According to r²SCAN+rVV10, monolayer MoS2, after adsorbing 11.5 O per nm² (1.40 nm² cell) (remark: a rebuilt layer, which a real surface needn't reach) has a broken backbonds per supercell of 15.

At the DD-PBE0 on HSE06 geometries level, a vacancy of O next to interstitial H in monoclinic HfO2 (space group P21/c) (charge -2, spin 1/2, on the O site with 4 Hf at a mean 2.20 Å, about C1 symmetry, nucleus: H with 3 Hf at 1.96 to 2.49 Å and 1 O at 2.21 Å, part of the defect, 3.56 Å from the atom with the most spin) shows a ¹H Fermi contact coupling of 3.21 MHz, an electron–nuclear dipolar coupling A_dip of ¹H (A∥ = A_iso + 2A_dip) of 2.12 MHz and a net unpaired spin inside the atomic Voronoi polyhedron of 0.015 electrons.

At the r²SCAN+rVV10//rev-vdW-DF2 level, the reaction RuO(C6H6)* → RuO* + C6H6* on Ru(0001) (remark: this method puts whole depositions too far uphill) shows a reaction energy at infinite separation of the adsorbed species of -0.35 eV.

According to r²SCAN+rVV10, t-HfO2 (space group P42/nmc) co-doped with 3.12% Gd and 3.12% Sc on cation sites plus 1.56% compensating V_O per O site (zero pressure, one Hf30GdScO63 SQS) (remark: the tetragonal cell is distorted, and is tetragonal only on average) has a mean atomic charge of Gd from Bader analysis of 2.22 e, a mean atomic charge of Hf from Bader analysis of 2.73 e, a mean atomic charge of Sc from Bader analysis of 2.11 e and a mean atomic charge of O from Bader analysis of -1.37 e.

At the PBE0-D3(BJ) level, gaseous Sc(OMe)3 shows a dipole moment μ of 0.01 D, a highest occupied molecular orbital (HOMO) energy of -7.20 eV, a calculated frontier orbital energy gap of 5.87 eV, a zero-point energy (ZPE) of 324.3 kJ/mol, a standard-state entropy at 298 K of 473 J/(mol K) and an ω of the strongest IR band (harmonic) of 1214 cm-1.

According to harmonic transition-state theory on optB88-vdW//rev-vdW-DF2, the reaction cyclo[CCHCHCHCHCH]* → CHCHCHCHCHC* on Al-terminated γ-TiAl(110) (remark: the same calculation in rev-vdW-DF2 missed its lab check on barriers) has a base-10 logarithm of the forward reaction rate constant in s⁻¹ at 200 °C of 5.4, a base-10 logarithm of the forward reaction rate constant in s⁻¹ at 300 °C of 6.5, a base-10 logarithm of the forward reaction rate constant in s⁻¹ at 400 °C of 7.2 and a log₁₀ of the backward rate constant kb (s⁻¹) at 300 °C of 3.5.

At the r2SCAN level, an O atom (bonded to 2 In and 1 Zn; 3.85 Å from the defect) at an O vacancy (charge +2; the missing O was bonded to 2 In and 2 Zn; nearest metals In at 2.0 Å, Zn at 2.3 Å, Zn at 2.3 Å, In at 3.0 Å and Zn at 3.4 Å) in amorphous In-Ga-Zn oxide (In:Ga:Zn = 3:1:1) (remark: not checked against measurements; a learned potential made the glass; includes a lasting rearrangement of the glass; without the cell's charged background, about 0.2 eV higher per unit of positive charge; with the core hole its sign may differ) shows an initial-state ΔBE(O 1s) vs. the O mean in the defect-free film of 0.28 eV and a defect-induced initial-state shift in the O 1s binding energy of the same atom of 0.46 eV.

According to PBEsol + a wind-force scattering model, the vacancy-mediated Si self-diffusion jump in hexagonal NbSi2 (space group P6222) (2.84 Å hop along (0.32, -0.37, 0) in fractional coordinates) (remark: the same calculation in r2SCAN missed its lab check; the calculated sign isn't robust; its sign is often wrong in transition metals) has an electromigration wind-force coefficient K, Z*_wind × ρ, with j parallel to the jump vector (negative = force in the direction of electron flow) of -30 μΩ cm.

At the HSE06 + Boltzmann transport with a constant mean free path level, LaPdTl (space group P-62m) (r2SCAN structure) (remark: not checked against measurements) shows a Δρ⊥/ρ0 (orbital, averaged over three axes, Bλ = 100 T·nm) of 2.3 %, a Δρ⊥/ρ0 (orbital, averaged over three axes, Bλ = 1000 T·nm) of 52 %, an orbital contribution to the longitudinal magnetoresistance at Bλ = 100 T nm, averaged over x, y and z of 1.1 % and an orbital contribution to the longitudinal magnetoresistance at Bλ = 1000 T nm, averaged over x, y and z of 21 %.

At the HSE06 ΔSCF on r²SCAN geometries level, the nearest metal to an H on metal at an O vacancy holding one H (charge -1; with two electrons trapped on metals) in amorphous InGaZnO4 (remark: not checked against measurements; a learned potential made the glass; without the cell's charged background, about 0.2 eV higher per unit of positive charge; some sites may ionize in a larger cell; some sites include a lasting rearrangement of the glass; most sites are probably less stable than at charge +1) shows a ΔEB(Zn 2p) relative to the Zn average in the defect-free film (mean of 15 sites where the atom is Zn) of 0.13 eV, a Zn 2p BE shift vs. the defect-free film's Zn mean (lowest of 15 Zn sites) of -0.17 eV, a Zn 2p BE shift vs. the defect-free film's Zn mean (highest of 15 sites occupied by Zn) of 0.53 eV, a mean core-level binding-energy shift ΔEB of Zn 2p (12 sites bonded to 3 O and 1 H, zero at the Zn average of the defect-free film) of 0.14 eV and a mean core-level binding-energy shift ΔEB of Zn 2p (3 sites bonded to 4 O and 1 H, zero at the Zn average of the defect-free film) of 0.08 eV.

According to scalar-relativistic CCSD(T), the isolated neutral Br–Kr diatomic system (lowest electronic state obtained, classical binary collision, repulsive part of the potential only, energy in the centre-of-mass frame) (remark: not checked against measurements) has a cross section for momentum transfer at an energy of 100 eV of 4.76 Å², a cross section for momentum transfer at an energy of 300 eV of 2.84 Å² and a cross section for momentum transfer at an energy of 1000 eV of 1.48 Å².

At the r2SCAN level, a free-standing (111) nanofilm (thickness 4.97 nm) of cubic NiSi2 (space group Fm-3m) (48 atomic layers thick, terminated on each side by Si 0.78 Å above the next Ni plane before relaxation, current in the [1-21] direction at 300 K) (remark: not checked against measurements) shows a width-normalized ballistic conductance at ΔEF = -0.2 eV of 27.0 G₀/nm, a width-normalized ballistic conductance at ΔEF = -0.1 eV of 29.5 G₀/nm, a width-normalized ballistic conductance at ΔEF = +0.1 eV of 32.0 G₀/nm and a width-normalized ballistic conductance at ΔEF = +0.2 eV of 35.1 G₀/nm.